Computed values

| Crystal | System | Method | Remark | Harmonic frequency [1/cm] |
|---|---|---|---|---|
| (101) surface of α-cristobalite SiO2 with 4.9 Q³ silanols/nm² | band of the torsion of OH bonded to Si (one mode per cell) at the reacting site before the step O-HfCl3* + MeNH2 → O-HfCl2(NHMe)* + HCl (earlier: HfCl4 binds at O-H and loses Cl as HCl), 1.6 nm² cell | rev-vdW-DF2 | such values missed their lab check in r2SCAN+rVV10 | 501 |